crystal & system & functional & remark & result \\
\hline
bare RuAl(110) & As atom (in AsH; bonded to H, and to 2 Ru and Al of the surface) of reacted AsH3 (split into AsH (on Al and Ru) and 2 × H (on Ru)), coverage 1.00 per nm² & PBEsol ΔSCF on r²SCAN+rVV10 geometries & its lab check passed, but had no case like this; its calibration, in a metal, may not carry over; other products may be lower & As 3d5/2 core-level binding energy relative to E_F (calibrated against one experimental peak) 40.62 eV \\
clean Mo(110) & As atom (bonded to 3 H, and to Mo of the surface) of intact adsorbed AsH3, adsorbate coverage of 0.89 per nm² & r²SCAN ΔSCF on r²SCAN+rVV10 geometries & its lab check passed, but had no case like this; its calibration, in a metal, may not carry over; at best metastable, as a reacted form is lower & As 3d5/2 core-level binding energy relative to E_F (calibrated against one experimental peak) 42.50 eV \\
bare Si(100), with buckled dimers (p(2×2)) & As atom (in AsH2; bonded to 2 H, and to Si of the surface) of reacted AsH3 (split into AsH2 (on Si) and H (on Si)), coverage 0.85 per nm² & r²SCAN ΔSCF on r²SCAN+rVV10 geometries & its lab check passed, but had no case like this; its calibration, in a metal, may not carry over; other products may be lower & arsenic 3d5/2 ionisation energy referred to the adsorbate-free surface's vacuum level after calibration against a single measured line 46.42 eV \\
bare Ru(0001) & As atom (bonded to 3 H, and to Ru of the surface) of intact adsorbed AsH3, coverage 0.99 per nm² & PBEsol ΔSCF on r²SCAN+rVV10 geometries & its lab check passed, but had no case like this; its calibration, in a metal, may not carry over; at best metastable, as a reacted form is lower & As 3d5/2 core-level binding energy relative to E_F (calibrated against one experimental peak) 42.34 eV \\
bare α-Al2O3(0001) & As atom (bonded to 3 H, and to Al of the surface) of intact adsorbed AsH3, coverage 0.73 per nm² & PBEsol ΔSCF on r²SCAN+rVV10 geometries & its lab check passed, but had no case like this; its calibration, in a metal, may not carry over & arsenic 3d5/2 ionisation energy referred to the adsorbate-free surface's vacuum level after calibration against a single measured line 49.35 eV \\
bare C54-phase TiSi2(001) & As atom (in AsH2; bonded to 2 H, and to Si and Ti of the surface) of reacted AsH3 (split into AsH2 (on Si and Ti) and H (on Si and Ti)), adsorbate coverage of 0.64 per nm² & r²SCAN ΔSCF on r²SCAN+rVV10 geometries & its lab check passed, but had no case like this; the thin slab distorts; the surface is metastable, as it has a lower form; its calibration, in a metal, may not carry over; other products may be lower & As 3d5/2 core-level binding energy relative to E_F (calibrated against one experimental peak) 41.82 eV \\
clean GaAs(110) surface & surface As atom (bonded to 3 Ga, and to Hf of the adsorbate; 0.3 Å below the adsorbate-free surface's top heavy atom) beside the adsorbed product of the step HfCl4 → HfCl3* + Cl*, adsorbate coverage of 0.74 per nm² & HSE06 ΔSCF on r²SCAN+rVV10 geometries & its lab check passed, but had no case like this; its calibration, in a metal, may not carry over; the product may have lower forms & arsenic 3d5/2 ionisation energy referred to the adsorbate-free surface's vacuum level after calibration against a single measured line 45.98 eV \\